DFT results

crystal	space group	system	method	calculated VBM–CBM gap [eV]
SrMg₂Zn₂	I4/mmm, #139	(100) surface, 11.0 Å thick film	HSE	0.00